With rev-vdW-DF2, we obtain for COOH* dissociation to CO2* + H* on O/Mo(110) with 10.7 O atoms/nm² (simulation cell of 1.12 nm² in the surface plane) (remark: not checked against measurements; the layer rearranges into a lower form than its reference; the layer has a lower arrangement that the search missed) a ΔE of reaction with adsorbates at infinite separation of 0.48 eV.
With r2SCAN+rVV10, we obtain for dicarbonyl(methylcyclopentadienyl)(nitrosyl)molybdenum adsorbed on a full inhibitor layer of acetic acid (bound by AcOH + OH* → C2H3O2* + H2O; 5.4 per nm²) on amorphous Al2O3 with 7.2 OH/nm² (lateral cell area: 1.11 nm²) (remark: not checked against measurements; one patch of a glass that a learned potential made; the reference layer relaxed to a lower form; the slab has a lower form) an energy of molecular adsorption, with negative values meaning bound of -0.70 eV.